Formula, Space group, Method, Density [g/cm³], Mean distance to the nearest neighbour [Å], Lattice constant a [Å], Lattice constant c [Å], Mean distance from the Pb site to its 4 nearest neighbours [Å]
PbSi5C5Sn, "P3, no. 143", DFT (PBE), 5.359, 2.002, 5.814, 5.572, 2.493